Simulation summary

At the r2SCAN+rVV10 level, (cyclopentadienyl)tris(dimethylamido)hafnium adsorbed on dried amorphous SiO₂ surface exposing strained Si sites (free OH density 1.4 nm⁻²) (1.45 nm² periodic slab model) (remark: one patch of a glass that a learned potential made; the adsorbed molecule has a nearly broken bond; the slab has a lower form) shows a shortest distance from the molecule's Hf to the surface's O of 2.04 Å, a shortest distance from the molecule's N to the surface's Si of 1.84 Å, an elongation of the molecule's most stretched Hf-N bond on adsorption of 23 % and a net Bader charge of the adsorbed molecule of 0.01 e.